Formula; Functional; Remark; Result
InAs(110) covered by TiSi2(010) [Fddd]; r2SCAN+rVV10; this method failed a lab check: work of separation; ideal work of separation (W_sep) 1.29 J/m²
Ag(001) bonded to ε-TaN-structured TaN(11−20); r2SCAN+rVV10; -; "separation work 1.32 J/m²; adhesion work (no more than twice the surface energy of the metal) 1.32 J/m²; wetting angle 89.0 °; vertical distance across the interface 2.20 Å"
P6/mmm SrAg5(10-10) on P-4m2 AlInP2(001) [zincblende (100)], fit 2; r2SCAN+rVV10; this method failed a lab check: work of separation; ideal work of separation (W_sep) 1.44 J/m²
Pnma PrScO3(100) on Fd-3m Si(100), fit 2; r2SCAN+rVV10 with HSE06 band edges; 4f levels left out; "valence-band edge of PrScO3 above that of Si -3.51 eV; conduction-band edge of PrScO3 above that of Si 1.44 eV"